Q: What does r2SCAN give for W at the (10-11)[1-210] symmetric tilt grain boundary in hcp Ru (substituting on the most compressed Ru site, one solute atom per 0.66 nm²) (remark: this method missed its lab check)?
A: The ΔE$_{seg}$ (bulk Ru substitutional reference, negative = exothermic segregation) is 0.10 eV.